When p-type conduction in orthorhombic Li$_{3}$P$_{7}$ [P2$_{1}$2$_{1}$2$_{1}$] is calculated with HSE06+SOC, the Seebeck coefficient at 300 K and a carrier concentration of 1e+18 cm⁻³ is 564 uV/K, the Seebeck coefficient at 300 K and a carrier concentration of 1e+19 cm⁻³ is 367 uV/K, the Seebeck coefficient at 300 K and a carrier concentration of 1e+20 cm⁻³ is 181 uV/K and the Seebeck coefficient at 300 K and a carrier concentration of 1e+21 cm⁻³ is 47 uV/K.